Within r²SCAN, Tm2OS2 [P21/c] (at 600 K) is found to have a median mean free path Λ of thermal energy carriers of 20 nm, a thermal-conductivity-weighted median phonon group velocity of 2.2 km s⁻¹ and a median heat-carrier lifetime of 7.9 ps.
Sc3Si5 [Fdd2] was studied in r²SCAN, where its plasma energy ħω_p along a equals 3.1 eV, its Drude plasma frequency along b equals 3.8 eV and its Drude plasma energy ħω_p in the c direction equals 2.7 eV.